First-principles data

| compound | symmetry | case | theory | remark | largest lasting moment of a d shell in the paramagnet [μB] | largest instantaneous moment of a d shell [μB] |
|---|---|---|---|---|---|---|
| Hf3ZrMn2GaSb2 | Amm2 | - | PBEsol+DMFT | not the ground state | 3.487 | 3.644 |
| chalcopyrite copper aluminium disulphide | I-42d, no. 122 | Mo-for-Cu substitution (Mo_{Cu}), sublattice concentration 1/8 | PBEsol+DMFT | - | 4.210 | 4.304 |
| Al2AgMn(110) surface | P4/mmm, no. 123 | film thickness 9.8 Å | PBEsol+DMFT | - | 3.313 | 3.490 |
| AgPd6Fe2 | - | (001) slab, thickness t ≈ 8 Å (ordered-cell indices), Co substitution at the outermost Fe sites | PBEsol+DMFT | - | 1.981 | 2.066 |